Simulation summary

Formula & Method & d(ad–Cu), shortest, most stable site [Å] & Δz from the clean surface's topmost atom, at the most stable binding site [Å] & Bader charge q in the most favorable site [e] & Hirshfeld spin moment (absolute value) of the adsorbed atom at its global-minimum adsorption site [Bohr magnetons] \\
\hline
In monomer on Cu(100) & r²SCAN+rVV10 & 2.66 & 1.97 & 0.32 & 0.00 \\